{"compound": "chalcopyrite CuAlS2", "space_group": "I-42d", "system": "Mo substituting for Al, 1 in 8", "method": "DFT (r2SCAN)", "lattice parameter a [Å]": 5.293, "c-axis lattice parameter [Å]": 10.55, "average distance from the dopant site to its 4 nearest neighbors [Å]": 2.334, "change in average atomic volume [%]": 0.589}
{"compound": "MoCr7", "space_group": "R-3m", "system": "Fe substituting for Cr (site 3 of 3), 1 in 28", "method": "DFT (r2SCAN)", "remark": "doubtful: the cells may be in different spin or electronic states, so their differences needn't come from the stated change", "lattice parameter a [Å]": 8.422, "c-axis lattice parameter [Å]": 10.33, "average distance from the dopant site to its 14 nearest neighbors [Å]": 2.742, "change in average atomic volume [%]": 11.02}
{"compound": "rhombohedral perovskite LaCuO3", "system": "substitutional As on the Cu site, 12.5% As", "method": "DFT (r2SCAN)", "lattice parameter a [Å]": 5.517, "c-axis lattice parameter [Å]": 13.21, "average distance from the dopant site to its 6 nearest neighbors [Å]": 1.829, "change in average atomic volume [%]": 1.404}
{"compound": "CaScHf2N4", "space_group": "Imma", "method": "DFT (r2SCAN)", "lattice parameter a [Å]": 6.464, "lattice constant b [Å]": 6.540, "c-axis lattice parameter [Å]": 9.193}
{"compound": "ScCoFeGe2", "space_group": "I-4m2", "method": "DFT-PBEsol", "lattice parameter a [Å]": 3.856, "c-axis lattice parameter [Å]": 9.725, "volumetric mass density [g cm⁻³]": 7.004, "avg. NN distance r_NN [Å]": 2.417, "shortest interatomic distance d_min [Å]": 2.274}
{"compound": "Cd3SSeTe", "space_group": "Cc", "system": "substitutional Bi on the Te site, 1 in 6", "method": "DFT (r2SCAN)", "lattice parameter a [Å]": 13.18, "lattice constant b [Å]": 7.601, "c-axis lattice parameter [Å]": 8.265, "average distance from the dopant site to its 4 nearest neighbors [Å]": 2.855, "change in average atomic volume [%]": 0.378}
{"compound": "Nb2MoVS8", "space_group": "P-6m2", "system": "Se substituting for S (site 2 of 4), 1 in 24", "method": "r2SCAN+D3(BJ)", "lattice parameter a [Å]": 3.263, "c-axis lattice parameter [Å]": 24.44, "average distance from the dopant site to its 3 nearest neighbors [Å]": 2.539, "change in average atomic volume [%]": 0.664}
{"compound": "TaNb2MoCo8", "space_group": "P-4m2", "system": "Zr substituting for Nb, 1 in 4", "method": "DFT-PBEsol", "lattice parameter a [Å]": 4.694, "c-axis lattice parameter [Å]": 6.639, "average distance from the dopant site to its 16 nearest neighbors [Å]": 2.815, "change in average atomic volume [%]": 0.975}
{"compound": "TiV2WSi2", "space_group": "Pm", "method": "DFT (r2SCAN)", "lattice parameter a [Å]": 4.264, "lattice constant b [Å]": 3.269, "c-axis lattice parameter [Å]": 6.345, "volumetric mass density [g cm⁻³]": 7.763, "avg. NN distance r_NN [Å]": 2.502, "average distance from W to its 14 nearest neighbors [Å]": 2.824}
{"compound": "strontium pyrotantalate", "space_group": "C2/m", "system": "substitutional S on the O site (3-fold site), 1 in 21", "method": "hybrid DFT (HSE06)", "lattice parameter a [Å]": 6.814, "lattice constant b [Å]": 10.47, "c-axis lattice parameter [Å]": 5.712, "average distance from the impurity site to its closest neighbour [Å]": 2.307, "change in average atomic volume [%]": 1.685}
{"compound": "Mg3Y4Co2", "space_group": "P2/m", "method": "DFT (r2SCAN)", "lattice parameter a [Å]": 7.530, "lattice constant b [Å]": 3.690, "c-axis lattice parameter [Å]": 8.244, "volumetric mass density [g cm⁻³]": 4.215, "avg. NN distance r_NN [Å]": 2.763, "∠(a, c) of the conventional cell [°]": 110.0}
{"compound": "TaPt9Cu2", "space_group": "P4/mmm", "method": "DFT (r2SCAN)", "lattice parameter a [Å]": 3.913, "c-axis lattice parameter [Å]": 11.62}
{"compound": "SrRhGa", "space_group": "P4/nmm", "method": "DFT (r2SCAN)", "lattice parameter a [Å]": 4.400, "c-axis lattice parameter [Å]": 7.416, "volumetric mass density [g cm⁻³]": 6.021, "avg. NN distance r_NN [Å]": 2.726, "shortest interatomic distance d_min [Å]": 2.510}
{"compound": "Ga6AlN7", "space_group": "R3m", "method": "DFT (r2SCAN)", "lattice parameter a [Å]": 3.168, "c-axis lattice parameter [Å]": 54.32}
{"compound": "CuHg2GaSe4", "space_group": "I-42m", "method": "DFT (r2SCAN)", "lattice parameter a [Å]": 5.831, "c-axis lattice parameter [Å]": 11.99}
{"compound": "Au3Cu", "space_group": "C2/m", "system": "substitutional Hg on the Au site (site 2 of 3), 1 in 24", "method": "DFT (r2SCAN)", "lattice parameter a [Å]": 5.696, "lattice constant b [Å]": 5.688, "c-axis lattice parameter [Å]": 8.530, "average distance from the dopant site to its 12 nearest neighbors [Å]": 2.873, "change in average atomic volume [%]": 0.655}
{"compound": "Pt4S2Se3Te3", "space_group": "Pm", "method": "r2SCAN+D3(BJ)", "lattice parameter a [Å]": 5.166, "lattice constant b [Å]": 3.817, "c-axis lattice parameter [Å]": 13.17, "∠(a, c) of the conventional cell [°]": 90.56}
{"compound": "PbTi2SnO6", "space_group": "Amm2", "method": "DFT-PBEsol", "lattice parameter a [Å]": 3.819, "lattice constant b [Å]": 7.620, "c-axis lattice parameter [Å]": 8.940, "volumetric mass density [g cm⁻³]": 6.609, "avg. NN distance r_NN [Å]": 1.970, "average distance from Ti to its 5 nearest neighbors [Å]": 1.926}
{"compound": "Ru2Co3Ni", "space_group": "Pm", "method": "DFT (r2SCAN)", "lattice parameter a [Å]": 6.051, "lattice constant b [Å]": 2.599, "c-axis lattice parameter [Å]": 9.312}
{"compound": "MgMoN2", "space_group": "P6_3/mmc", "system": "substitutional As on the Mg site, 1 in 8", "method": "DFT (r2SCAN)", "lattice parameter a [Å]": 2.916, "c-axis lattice parameter [Å]": 10.65, "average distance from the dopant site to its 6 nearest neighbors [Å]": 2.163, "change in average atomic volume [%]": 1.591}
{"compound": "Sr2MgAg3Bi4", "space_group": "C222", "system": "Hf substituting for Sr, 1 in 6", "method": "DFT-PBEsol", "lattice parameter a [Å]": 6.766, "lattice constant b [Å]": 6.848, "c-axis lattice parameter [Å]": 12.15, "average distance from the dopant site to its 16 nearest neighbors [Å]": 3.802, "change in average atomic volume [%]": 0.344}
{"compound": "Hf3Cu", "space_group": "P4/mmm", "system": "substitutional Zr on the Hf site (13-fold site), 1 in 24", "method": "DFT (r2SCAN)", "lattice parameter a [Å]": 3.149, "c-axis lattice parameter [Å]": 7.854, "average distance from the dopant site to its 13 nearest neighbors [Å]": 3.082, "change in average atomic volume [%]": 0.170}
{"compound": "AsP3", "space_group": "Pm", "method": "r2SCAN+D3(BJ)", "lattice parameter a [Å]": 4.418, "lattice constant b [Å]": 3.428, "c-axis lattice parameter [Å]": 5.584, "volumetric mass density [g cm⁻³]": 3.473, "avg. NN distance r_NN [Å]": 2.281, "∠(a, c) of the conventional cell [°]": 108.4}
{"compound": "La2Au3AgAl4", "space_group": "C222", "method": "DFT (r2SCAN)", "lattice parameter a [Å]": 6.279, "lattice constant b [Å]": 6.313, "c-axis lattice parameter [Å]": 10.53}
{"compound": "Sc4Al3N7", "space_group": "R3m", "system": "substitutional Se on the N site (site 3 of 7), 14.3% Se", "method": "DFT (r2SCAN)", "lattice parameter a [Å]": 3.112, "c-axis lattice parameter [Å]": 55.36, "average distance from the dopant site to its 6 nearest neighbors [Å]": 2.654, "change in average atomic volume [%]": 10.08}
{"compound": "La4N2Se3", "space_group": "C2/c", "system": "substitutional Cl on the Se site (14-fold site), 1 in 12", "method": "DFT (r2SCAN)", "lattice parameter a [Å]": 13.39, "lattice constant b [Å]": 10.39, "c-axis lattice parameter [Å]": 6.587, "average distance from the dopant site to its 14 nearest neighbors [Å]": 3.455, "change in average atomic volume [%]": -0.512}
{"compound": "Ti6NO2", "space_group": "P-31m", "method": "DFT (r2SCAN)", "lattice parameter a [Å]": 5.138, "c-axis lattice parameter [Å]": 4.767}
{"compound": "Pt9ZnSn2", "space_group": "P4/mmm", "system": "substitutional Sb on the Sn site, 1 in 8", "method": "DFT (r2SCAN)", "lattice parameter a [Å]": 3.983, "c-axis lattice parameter [Å]": 11.95, "average distance from the dopant site to its 12 nearest neighbors [Å]": 2.849, "change in average atomic volume [%]": 0.146}
{"compound": "HfTi5C3N3", "space_group": "P4mm", "method": "DFT (r2SCAN)", "lattice parameter a [Å]": 3.080, "c-axis lattice parameter [Å]": 12.96}
{"compound": "GeSb4Se4", "space_group": "P-3m1", "system": "substitutional Pb on the Ge site, 1 in 4", "method": "r2SCAN+rVV10", "lattice parameter a [Å]": 4.110, "average distance from the dopant site to its 6 nearest neighbors [Å]": 2.985, "change in average atomic volume [%]": 1.411}
{"compound": "SnSi4C2Ge3", "space_group": "Cm", "system": "substitutional Bi on the Si site (next to 2 C), 1 in 12", "method": "DFT (r2SCAN)", "lattice parameter a [Å]": 6.456, "lattice constant b [Å]": 18.46, "c-axis lattice parameter [Å]": 3.700, "average distance from the dopant site to its 2 nearest neighbors [Å]": 2.576, "change in average atomic volume [%]": 4.437}
{"compound": "Fe5Ga3", "space_group": "Cmmm", "system": "Ru substituting for Fe (site 1 of 3), 10% Ru", "method": "DFT (r2SCAN)", "lattice parameter a [Å]": 7.457, "lattice constant b [Å]": 7.589, "c-axis lattice parameter [Å]": 3.632, "average distance from the dopant site to its 12 nearest neighbors [Å]": 2.633, "change in average atomic volume [%]": 1.310}